AlN (0001) face with adsorbed fluorine (F/top-layer Al atomic ratio = 0.75), surface Al atom (bonded to 3 N, and to N of the adsorbate; 1.7 Å below the adsorbate-free surface's top heavy atom) beside intact adsorbed HNMe2, coverage 1.00 per nm²
functional: r2SCAN+rVV10
remark: the slab has an unscreened polarization field; a bond of the surface opens
shortest bond length Al-N: 1.89 Å
longest bond length Al-N: 1.90 Å
bond length Al-N (to the adsorbate): 2.00 Å

monoclinic HfO2 (P21/c), interstitial Ni, in its lowest form at each charge
functional: hybrid DFT (HSE06)
remark: not checked against measurements
relaxation volume (charge +2, Fermi level at the valence band top): 6.1 Å³
relaxation volume (charge +2, Fermi level at the conduction band bottom): 6.2 Å³
slope of the formation energy with tensile biaxial strain in the (001) plane (charge +2, Fermi level at the valence band top): -131 meV/%
slope of the formation energy with tensile strain under uniaxial stress along [100] (charge +2, Fermi level at the valence band top): -52 meV/%

amorphous ternary oxide containing indium and gallium in a mole ratio of 1 to 5, Ga atom (bonded to 4 O at 1.79 to 2.00 Å), defect-free, quenched sample 4
functional: HSE06 on r2SCAN geometries
remark: such values missed their lab check; a learned potential made the glass
quadrupole coupling C_Q of ⁷¹Ga: -28.1 MHz

amorphous In-Ga-Zn oxide (In:Ga:Zn = 3:2:1), Ga atom (bonded to 5 O; 3.35 Å from the defect) at an O vacancy holding two H (charge 0; as two H on metals; the missing O was bonded to 2 In, 1 Ga and 1 Zn; nearest metals Zn at 1.7 Å, Ga at 2.0 Å, In at 2.8 Å, In at 2.8 Å and In at 3.2 Å)
functional: HSE06 on r2SCAN geometries
remark: such values missed their lab check; a learned potential made the glass; includes a lasting rearrangement of the glass
quadrupole coupling C_Q of ⁷¹Ga: 16.1 MHz

reaction Mo((CH3)3CN)(N(CH3)2)2* → Mo((CH3)3CN)(N(CH3)2)* + N(CH3)2* on Mo/Si-terminated tetragonal MoSi2(110)
functional: optB88-vdW//rev-vdW-DF2
remark: the same calculation in rev-vdW-DF2 missed its lab check
activation barrier from the adsorbed reactant: 0.60 eV

breakdown of Mo(PF3)6* into Mo(PF3)5* and PF3* on an Mo(110) surface carrying a preadsorbed N layer of 4.6 atoms per nm², 1.75 nm² cell
functional: RPBE//rev-vdW-DF2
remark: the layer rearranges into a higher form than its reference, and a lower one may exist; the search may have missed a lower arrangement of the layer; only an estimate, as no saddle converged
energy of the transition state relative to the gas-phase reactant: 3.20 eV

one germanium atom incorporated on the silicon sublattice of ScSi at 0.4 Å below the scandium-terminated (010) face, axes c < a < b
functional: BEEF-vdW on rescaled rev-vdW-DF2 geometries
remark: the same calculation in rev-vdW-DF2 missed its lab check on pure metals; run without spin, though it may be magnetic; reference state: run without spin, though it may be magnetic
segregation energy (from the like site 5.4 Å deep, negative if this site is favored): -0.18 eV

gallium(III) antimonide (GaSb) (F-43m), Sb recoil, bonded to 4 Ga, 144-atom cell at 0 K, kicked along [0.17 -1 0.01], 48° from pointing at a bonded neighbour, on a line that passes 1.8 Å from the Ga atom 4.8 Å ahead, one trajectory after a recoil of 15.7 eV
functional: DFT (r2SCAN)
remark: not checked against measurements
potential energy over the perfect crystal's (at the trajectory's highest frame): 13.07 eV

GaAs (F-43m) with Hg on 3.12% of the Ga sites (6.9×10²⁰ cm⁻³), periodic array of neutral dopants, at the undoped r2SCAN lattice, no spin-orbit coupling
functional: DFT (r2SCAN)
remark: not checked against measurements
dopant scattering potential for holes (rms matrix element times cell volume, between states 0.55 Å⁻¹ apart and 0.27 eV from the band edge): 100 eV Å³

tungsten semicarbide (W2C) (P-31m), O_i diffusion, in the slowest direction, along [001]
functional: RPBE + harmonic transition-state theory on rescaled r2SCAN geometries and vibrations
remark: not checked against measurements; most of the impurity would be trapped at vacancies, so a measured diffusivity would be lower
log10 of the diffusivity in m²/s (100 °C): -31.6
log10 of the diffusivity in m²/s (400 °C): -20.5
log10 of the diffusivity in m²/s (800 °C): -15.3
activation energy of diffusion (Arrhenius slope at 400 °C): 1.85 eV
log10 of the diffusion prefactor D0 in m²/s (400 °C): -6.6

amorphous ternary oxide containing indium and gallium in a mole ratio of 3 to 1, O atom (bonded to 4 In; 3.86 Å from the defect) at interstitial H (charge -1; as a hydroxyl; nearest metals In at 2.5 Å, In at 2.5 Å, In at 2.6 Å, In at 2.8 Å and In at 3.2 Å)
functional: DFT (r2SCAN)
remark: such values missed their lab check; a learned potential made the glass; metals trap two of the electrons, and in HSE06 such forms are almost never as stable as charge +1; includes a lasting rearrangement of the glass
quadrupole coupling C_Q of ¹⁷O: 1.40 MHz
field-gradient asymmetry η: 0.68

ordered Ga0.5Al0.5Sb (P-4m2), Hf_Al center, an ordered alloy
functional: hybrid DFT (HSE06)
distance from the Hf atom to its nearest neighbour, Sb (charge +1): 2.80 Å
displacement of the Hf atom from the lattice site (charge +1): 0.03 Å
distance from the Hf atom to its nearest neighbour, Sb (charge 0): 2.79 Å
displacement of the Hf atom from the lattice site (charge 0): 0.04 Å

initially bare TiO2-terminated tetragonal SrTiO3(001) surface with 2 Br in place of each of 0.8 O per nm², 1.21 nm² cell
functional: RPBE//r2SCAN+rVV10
shift of the vacuum level from the unmodified surface (against the potential deep in the slab): 0.88 eV

second transition state in the aqueous cleavage of the Si-O bond of Si(OH)3-OAl(OH)3⁻ (a cluster model of a silicate of Al) by F⁻, 3 further explicit waters, etchant at 1 mol/L, associative path; at this point: H transfer
functional: ωB97M-V/SMD//B3LYP-D4
remark: continuum solvation is poor at so high a charge
Si-O Wiberg bond order (bond to the leaving group): 0.45
intrinsic atomic orbital charge on the central Si: 1.90 e
intrinsic atomic orbital charge on the leaving O: -0.95 e

amorphous InGaZnO_x (In/Ga/Zn molar ratio 2/1/3), In atom (bonded to 5 O; 2.91 Å from the defect) at interstitial H (charge +1; as a hydroxyl; nearest metals Ga at 2.5 Å, In at 2.5 Å, Ga at 2.8 Å, Zn at 2.9 Å and In at 2.9 Å)
functional: DFT (r2SCAN)
remark: not checked against measurements; a learned potential made the glass; without the cell's charged background, about 0.2 eV higher per unit of positive charge; with the core hole its sign may differ
initial-state In 1s binding-energy shift (relative to its element's mean in the defect-free film): 0.21 eV
initial-state In 1s binding-energy shift (relative to the same atom without the defect): 0.30 eV

amorphous ternary oxide containing indium and zinc in a mole ratio of 5 to 1, O atom (bonded to 4 In at 2.15 to 2.63 Å), defect-free, quenched sample 5
functional: DFT (r2SCAN)
remark: such values missed their lab check; a learned potential made the glass
quadrupole coupling C_Q of ¹⁷O: 3.52 MHz
field-gradient asymmetry η: 0.79

hexagonal lanthanum(III) oxide, nearest-neighbor Ge_La–Si_La pair, charge 0, C1 but nearly Cs symmetry, local vibrational mode: the 4th highest of 4 found about its light atoms
functional: DFT (r2SCAN)
remark: its lab check passed, but had no case like this
isotope shift of the harmonic wavenumber (³⁰Si in place of ²⁸Si at the defect's Si): -5.4 cm-1

zinc-blende GaAs (F-43m), S on As's site next to a vacancy of Ga, net spin 1 μB at charge -1 and 0 μB at charge -2
functional: DD-r2SCAN
remark: such values missed their lab check
vertical emission energy if radiative (electron capture at charge -1): 0.68 eV
vertical photoionization energy (electron release from charge -2): 0.96 eV
vertical emission energy if radiative (hole capture at charge -2): 0.39 eV
vertical photoionization energy (hole release from charge -1): 0.67 eV

h-boron nitride, Be_B center, at the measured lattice, charge 0, spin 1/2, about C2v symmetry, nucleus: N with 3 B at 1.44 to 1.45 Å, 2.45 Å from the atom with the most spin, mean of 2 alike
functional: r2SCAN on HSE06 geometries
quadrupole coupling eQVzz/h of ¹⁴N: -0.51 MHz
net spin on the atom (in its Voronoi cell): 0.044 electrons

the gas-phase protolysis TaH2Cp2Cl + HCl → TaHCp2Cl2 + H2
functional: r2SCAN-D4//ωB97X-D3(BJ)
remark: the same calculation in ωB97M-V missed its lab check on transition metals' reaction enthalpies
reaction enthalpy at 298 K: -81.9 kJ/mol

ferroelectric orthorhombic (Pca2_1) Hf0.5Zr0.5O2(001) sandwiched between RuAl(110) electrodes under short-circuit conditions, 8 cation planes thick, ordered alloy, CsCl-type RuAl strained to fit the film, abrupt single-domain model, polarization counted from cubic fluorite, with 1/2 O added for each outermost cation at its top interface, polarized away from the top interface
functional: LDA on r2SCAN+rVV10 geometries
remark: the same calculation in HSE06 missed its lab check
electron barrier (interface that the polarization points away from): 1.34 eV
electron barrier (interface that the polarization points toward): 1.39 eV
hole barrier (interface that the polarization points away from): 2.65 eV
hole barrier (interface that the polarization points toward): 2.61 eV

MgO (Fm-3m), S on O's site, charge +1, spin 1/2, about D2h symmetry, nucleus: Mg with 5 O at 1.94 to 2.14 Å and 1 S at 2.32 Å, 2.32 Å from the atom with the most spin, mean of 4 alike
functional: PBEsol on HSE06 geometries
quadrupole coupling eQVzz/h of ²⁵Mg: -5.99 MHz
net spin on the atom (in its Voronoi cell): 0.009 electrons

cubic diamond (carbon), nearest-neighbor Mg_C–Sn_C pair, charge -1, spin 1/2, about C1 symmetry, nucleus: C with 3 C at 1.43 to 1.55 Å and 1 Mg at 1.82 Å, with the most spin
functional: hybrid DFT (HSE06)
isotropic ¹³C hyperfine coupling a: 164 MHz
axial ¹³C hyperfine coupling b (A∥ = a + 2b): 48.3 MHz
net spin on the atom (in its Voronoi cell): 0.392 electrons
net s spin on the atom (in its PAW sphere): 0.030 electrons
net p spin on the atom (in its PAW sphere): 0.261 electrons

clean InP(110), surface In atom (bonded to 3 P, and to O of the adsorbate; 0.5 Å below the adsorbate-free surface's top heavy atom) beside intact adsorbed RuO4, coverage 0.68 per nm²
functional: r2SCAN+rVV10
remark: partly dissociated, with a bond stretched by over 18%; at best metastable, as a reacted form is lower
shortest bond length In-P: 2.52 Å
longest bond length In-P: 2.57 Å
bond length In-O (to the adsorbate): 2.23 Å

BCl3/Ge(111):Cl, with each top-layer Ge bonded to a single Cl, coverage 0.80 per nm², intact
functional: rev-vdW-DF2//r2SCAN+rVV10
remark: not checked against measurements
adsorption energy (negative if bound): -0.25 eV

adsorbate-free β-Si3N4(0001), O atom (in C3H7O; bonded to C, and to Si of the surface) of reacted AlMe2(OiPr) (split into Al (on N), 2 × CH3 (on Si) and C3H7O (on Si)), coverage 0.67 per nm²
functional: PBEsol ΔSCF on r2SCAN+rVV10 geometries
remark: not checked against measurements; the surface is metastable, as it has a lower form; other products may be lower
core-level O 1s binding-energy shift (relative to O bonded to C and Al in gaseous AlMe2(OiPr)): 0.63 eV

fivefold-coordinated site on ScF3(100), reaction Sc(PEt3)* + 3 F* → Sc vacancy + ScF3(PEt3)(g) at a top Sc atom (originally bonded to 5 F), 1.62 nm² cell
functional: r2SCAN+rVV10
remark: not checked against measurements; includes a rearrangement of the surface; the vacancy's form may be peculiar to r2SCAN+rVV10
desorption energy of the etch product: 5.78 eV

H2PO4⁻-induced splitting of the B–O bond in the borosilicate glass model BF2-OSi(OH)3 under aqueous conditions, 3 further explicit waters, etchant at 1 mol/L, an alternative to the lowest path found, associative path
functional: r2SCAN-D4/SMD//B3LYP-D4
remark: this method missed its lab check; rough, as a constrained structure stands in for a saddle
Gibbs energy barrier at 25 °C (largest rise from the reactants or any minimum reached first): 72.8 kJ/mol

reaction TiCpCl3* + Si* → TiCpCl2* + SiCl* on Si-terminated TiSi(210) (axes b < c < a)
functional: r2SCAN+rVV10//rev-vdW-DF2
remark: the same calculation in rev-vdW-DF2 missed its lab check; the saddle is only one stage's, and another may be higher; DFT didn't follow the whole path
activation barrier from the separately adsorbed reactants: 0.65 eV

interstitial H near the interface of Al2O3 on Ge(001), 0.5 Å into the amorphous Al2O3 from interface 2, the lower (001) face of Ge against Al2O3, bonded to 1 O at charge +1, bonded to 1 O at charge -1
functional: TASK
remark: one site in one model; the H stays a proton, with its electrons on the stack's own atoms; not converged with the cell's size; the same calculation in HSE06 missed its lab check
effective correlation energy U (charge 0): -1.69 eV

4H-carborundum, nearest-neighbor O_C–S_C pair, 4H polytype, charge +1, spin 1/2, on the hexagonal site of C and the hexagonal site of C, about C1 symmetry, nucleus: Si with 3 C at 1.83 to 1.85 Å and 1 S at 2.17 Å, 4.55 Å from the atom with the most spin
functional: hybrid DFT (HSE06)
remark: probably depends on the cell's size; sensitive to the k-mesh; rough, as it's sensitive to the k-mesh; the isotropic part lacks core polarization
isotropic ²⁹Si hyperfine coupling a: -47.6 MHz
axial ²⁹Si hyperfine coupling b (A∥ = a + 2b): -1.00 MHz

ordered Hf0.5Zr0.5O2 (Pc), nearest-neighbor La_Hf–Ta_Hf pair, polar orthorhombic phase, Hf and Zr in alternate (001) planes, charge -1, spin 1/2, about C1 symmetry, nucleus: Ta with 7 O at 1.97 to 2.32 Å, part of the defect and with the most spin
functional: r2SCAN on HSE06 geometries
remark: transition-metal guests' couplings missed their lab check; the orbital term is left out, and may be large; the isotropic part lacks core polarization; in a test radical the isotropic part was over 25% off the all-electron value
axial ¹⁸¹Ta hyperfine coupling b (A∥ = a + 2b): -59.7 MHz